PBEsol on HSE06 geometries run on 4H-silicon carbide, pair made of an aluminum-for-silicon substitution and a chlorine-for-carbon substitution, 4H polytype, charge -1, spin 1/2, on the hexagonal site of C and the quasi-cubic site of Si, about C1 symmetry, nucleus: Si with 3 C at 1.83 to 1.84 Å, 1 Cl at 2.47 Å and 1 Si at 2.63 Å, with the most spin finished: atomic spin population (Voronoi partitioning) = 0.269 electrons
PBEsol on HSE06 geometries run on baddeleyite-type hafnium dioxide, pair made of a silicon-for-hafnium substitution and a titanium-for-hafnium substitution, charge +1, spin 1/2, about C1 symmetry, nucleus: Si with 5 O at 1.70 to 1.88 Å, part of the defect, 1.77 Å from the atom with the most spin (remark: a lower, rearranged state exists) finished: atomic spin population (Voronoi partitioning) = -0.005 electrons